First-principles data

an isolated pair of neutral Cl and Ta atoms, lowest electronic state found, head-on collision, by centre-of-mass energy | scalar-relativistic Hartree-Fock (remark: not checked against measurements; lacks spin-orbit coupling, which matters here) | internuclear separation at closest approach for E = 1 eV 1.803 angstrom | internuclear separation at closest approach for E = 3 eV 1.731 angstrom | internuclear separation at closest approach for E = 10 eV 1.573 angstrom | internuclear separation at closest approach for E = 30 eV 1.354 angstrom | internuclear separation at closest approach for E = 100 eV 1.073 angstrom
pair of neutral Ba and Au atoms in vacuum, lowest state found, head-on (180° c.m. scattering), c.m. energies | scalar-relativistic r2SCAN (remark: not checked against measurements) | internuclear separation at closest approach for E = 1000 eV 0.780 angstrom | internuclear separation at closest approach for E = 3000 eV 0.574 angstrom